Calculated properties

rVV10 run on Pt4O4SeS3 (P3m1), sheet, 2 layers finished: theoretical band gap = 0.0 eV
HSE03 run on rock salt CaS (#225), (001) slab, 8.5-Å-thick slab finished: theoretical band gap = 3.3 eV [expt.: bulk CaS (Fm-3m): band gap = 4.41 eV]